| compound | symmetry | theory | specific isochoric heat capacity c_v at T = 298 K [J g⁻¹ K⁻¹] |
|---|---|---|---|
| Ag₂CaSe₂ | P3̄m1 | DFT-r2SCAN | 0.293 |